Calculated properties

Ti2CS2 (I4/mmm) (+0.5% biaxial strain in the (001) plane) was studied in optB88-vdW, where its cell volume per atom equals 17.8 Å3/atom.